First-principles data

With DFT (PBEsol), we obtain for monoclinic Pt₂AuAg (C2/m) a minimum first-shell coordination distance d_min of Au of 2.784 Å and a maximum first-shell Au–neighbour separation r_max of 2.849 Å. With DFT (PBEsol), we obtain for monoclinic AuZnP₃ (C2/m) a minimum first-shell coordination distance d_min of Au of 2.330 Å and a maximum first-shell Au–neighbour separation r_max of 2.330 Å. Calculations on LiAuI4 (P21/c) with PBE+D3(BJ) yield a minimum first-shell coordination distance d_min of Au of 2.665 Å and a maximum first-shell Au–neighbour separation r_max of 2.690 Å. With DFT (r2SCAN), we obtain for monoclinic Au₃CuSn₄ (P2/m) a minimum first-shell coordination distance d_min of Au of 2.728 Å and a maximum first-shell Au–neighbour separation r_max of 2.971 Å. Calculations on monoclinic AuIn₄ (C2/m) with DFT (PBEsol) yield a minimum first-shell coordination distance d_min of Au of 2.801 Å and a maximum first-shell Au–neighbour separation r_max of 2.805 Å.